First-principles data

underdense amorphous InGaZnO₄ of density 4.75 g/cm³, O atom (bonded to 2 In, 1 Ga and 1 Zn; 2.74 Å from the defect) at an O vacancy holding two H (charge 0; as two H on metals; the missing O was bonded to 2 In, 1 Ga and 1 Zn; nearest metals In at 2.0 Å, Ga at 2.3 Å, In at 2.5 Å, Zn at 2.5 Å and Zn at 3.4 Å)
functional: HSE06 on r2SCAN geometries
remark: such values missed their lab check; a learned potential made the glass
oxygen-17 quadrupolar coupling C_Q: 2.77 MHz